Calculated properties

formula & method & remark & migration barrier along the easiest direction, referenced to bulk [eV] & migration barrier in the easiest direction minus the bulk's, plus the segregation energy [eV] \\
\hline
diffusion of the pair of substitutional Cl and a vacancy on N sites along the Σ7 (21-30) twin boundary in WC-type TaN & RPBE & not checked against measurements; not relaxed in its magnetic state & -0.13 & -5.08 \\